r2SCAN meta-GGA gives Rb<sub>3</sub>GaF<sub>6</sub> [P2<sub>1</sub>/c] a formation energy of -3.04 eV per atom.

r2SCAN meta-GGA gives PuTa<sub>3</sub>O<sub>10</sub> [Fddd] a formation energy of -3.13 eV per atom.